TiTe [No. 194]
functional: r2SCAN
field gradient Vzz (Ti): -1.38 ×10²¹ V/m²
field gradient's asymmetry (Ti): 0.07
quadrupole coupling size (Ti): 8.27 MHz
highest NQR line (Ti): 1.77 MHz
field gradient Vzz (Te): 3.28 ×10²¹ V/m²
field gradient's asymmetry (Te): 0.32